thermal ALD of RhSi on Si-terminated MnP-type RhSi(011) (axes b < a < c) from Rh(C2H4)2Cp, then SiH3CH3, doses: 10 Pa for 2 s then 100 Pa for 10 s, with 5 s purges
functional: a mean-field microkinetic model on r2SCAN+rVV10//rev-vdW-DF2 (worse than guessing on published processes)
remark: this model missed its lab check; the model has no sink for the precursor's carbon, so any that stays limits growth; no growth of RhSi, with solid C favoured; that may be false, as this functional puts deposition too far uphill
net GPC (Rh, 100 °C): 0.00 atoms/nm²
net GPC (Si, 100 °C): 0.00 atoms/nm²
net GPC (Rh, 300 °C): 0.12 atoms/nm²
net GPC (Si, 300 °C): 0.16 atoms/nm²

Rh(211) surface under thermal ALD of Rh with [RhCl(CO)<sub>2</sub>]2 and H<sub>2</sub> supplied in turn, doses: 10 Pa for 2 s then 100 Pa for 10 s, with 5 s purges
functional: a mean-field microkinetic model on optB88-vdW//rev-vdW-DF2 (worse than guessing on published processes)
remark: this model missed its lab check; every site acts as a step edge in the model; the model has no sink for the precursor's carbon, so any that stays limits growth; unlimited, CVD-like growth from an endless supply of gas
net GPC (Rh, 300 °C): 170 atoms/nm²
net GPC (Rh, 400 °C): 5800 atoms/nm²